Calculated properties

When SmCoSb2 [P4/nmm] is calculated with r²SCAN, the n(Sb 5p) per atom summed over filled states is 3.5 and the normalized first moment of the occupied Sb 5p projected density of states about EF is -3.28 eV.
When Cs2LiAmAt6 [Fm-3m] is calculated with r2SCAN+rVV10, the n(At 6p) per atom summed over filled states is 5.4 and the band center ε_6p − E_VBM of occupied At states is -1.57 eV.
When LaCuGaGe2 [I-4m2] is calculated with r²SCAN, the n(Ge 4p) per atom summed over filled states is 2.9 and the normalized first moment of the occupied Ge 4p projected density of states about EF is -3.47 eV.
When Cu2AlGeTe4 [I-42m] is calculated with r2SCAN+rVV10, the n(Te 5s) per atom summed over filled states is 1.7, the normalized first moment of the occupied Te 5s projected density of states about EF is -12.07 eV, the n(Te 5p) per atom summed over filled states is 4.4 and the normalized first moment of the occupied Te 5p projected density of states about EF is -3.61 eV.